Within r2SCAN with HSE06 band edges, interstitial N (N_i) in lithium nitridoborate (P2_1/c, monoclinic) (at the chemical potential limit most favorable to the defect) is found to have a formation energy with the Fermi level at midgap of 3.85 eV.